DFT results

the YbIrSb (210) surface (space group Pnma, #62) was studied in RPBE, where its RPBE E$_{ads}$(N$_2$, molecular) equals -0.34 eV.
Within DD-RSH-CAM, Sc$_3$BO$_6$ (space group Cmc2$_1$, #36) is found to have a calculated bandgap energy of 7.11 eV.